compound & case & method & remark & step line energy normalised by that of a step running along [1-10] \\
\hline
MoSi$_{2}$ & [001] step on the (110) surface, C11b structure, unreconstructed, one layer high & r²SCAN+rVV10 on rescaled PBEsol geometries & this method missed its lab check; not converged with the slab's thickness or the k-mesh & 2.47 \\